Compound & System & Method & Remark & Result \\
\hline
amorphous GaZnO_x (Ga/Zn = 5/1) & O atom (bonded to 3 Ga; 3.50 Å from the defect) at an O vacancy (charge +2; the missing O was bonded to 3 Ga; nearest metals Ga at 2.2 Å, Ga at 2.5 Å, Ga at 2.6 Å, Ga at 3.1 Å and Zn at 3.1 Å) & HSE06 on r²SCAN geometries & such values missed their lab check; a learned potential made the glass & ¹⁷O quadrupolar coupling constant C_Q 5.04 MHz \\
reaction MoCp(CO)2(NO)(g) + 3/2 HCHO(g) → Mo(s) + 3/2 C2H2(g) + HCN(g) + 9/2 CO(g) + 2 H2(g) & - & r²SCAN+rVV10//rev-vdW-DF2 & this method missed its lab check, putting depositions too far uphill & electronic contribution to the reaction energy 7.41 eV; ΔG_rxn (200 °C, each gas at 1 bar) 2.13 eV; ΔG_rxn (300 °C, each gas at 1 bar) 1.18 eV; ΔG_rxn (400 °C, each gas at 1 bar) 0.23 eV \\
amorphous In-Ga oxide (In:Ga = 1:1) & O atom (bonded to 3 Ga; 3.17 Å from the defect) at an O vacancy (charge 0; the missing O was bonded to 3 In and 1 Ga; nearest metals Ga at 1.5 Å, In at 2.0 Å, In at 2.4 Å, In at 2.5 Å and Ga at 3.5 Å) & r2SCAN & such values missed their lab check; a learned potential made the glass & ¹⁷O quadrupolar coupling constant C_Q 3.98 MHz; asymmetry parameter of the nuclear quadrupole interaction 0.65 \\
ligand-exchange pathway from WO2Cl2 + GeH4 to WH(O)2Cl + GeH3Cl in the gas phase & - & CCSD(T)//ωB97X-D3(BJ) & not checked against measurements; its basis overbinds saddles with such heavy atoms, so the barrier is probably too low & activation enthalpy ΔH‡ at 298 K for the singlet pathway from isolated reactants 117.3 kJ mol⁻¹ \\
single W adatom on monolayer h-BN under 1.5% of biaxial tension & - & transition-state theory on rev-vdW-DF2 & the same calculation in r2SCAN+rVV10 missed its lab check on barriers; the saddle is unconfirmed; assumes that the spin changes freely along the path; functionals disagree on its spin; the prefactor is assumed, and may be tenfold off; only a scale, as the barrier is under 3 kT & hop frequency per pathway in the easiest direction at 25 °C 4.6e+11 s⁻¹; hop frequency per pathway in the easiest direction at 100 °C 9.7e+11 s⁻¹; hop frequency per pathway in the easiest direction at 250 °C 2.5e+12 s⁻¹; hop frequency per pathway in the easiest direction at 400 °C 4.4e+12 s⁻¹ \\
Cl adatom on CH3-precovered, Si-terminated NbSi2(10-12) (7.8 CH3 per nm²) & periodic surface cell of 1.53 square nanometres & rev-vdW-DF2 & the surface itself rearranges; may include a further rebuilding of the surface & nearest surface Nb distance from adsorbate Cl 2.63 Å \\
(001) face of germanium (2×1 structure, rest of the surface covered with H) & band of the symmetric Ge-H stretch of GeH3 bonded to Ge (2 modes per cell) at the reacting site after the step Ge2H6(g) → GeH3* + GeH3* (at the two atoms of one dimer (bare Ge and bare Ge)), slab model with a cell area of 2.6 nm² & rev-vdW-DF2 & not checked against measurements; the product may have lower forms & integrated IR absorption intensity per cell, polarised along the surface normal 56 km/mol \\
a single Ti adatom on Cu(111) under 3% of biaxial compression & - & PBEsol & the same calculation in r2SCAN+rVV10 missed its lab check on metal adatoms & ΔE_ads from the free atom (negative = exothermic) -3.841 eV \\